Calculated properties

At the HSE level, the Ta–La complex (TaHf–LaHf) in polar orthorhombic hafnium dioxide (Pca21) (remark: some electrons of La_Hf–Ta_Hf(-6) may be the host's own; La_Hf–Ta_Hf(-6) may not be converged; some electrons of Ta_Hf(-5) may be the host's own; Ta_Hf(-5) may not be converged) shows a binding energy (positive if they attract) (La_Hf(-1) + Ta_Hf(-5) → La_Hf–Ta_Hf(-6)) of -0.28 eV.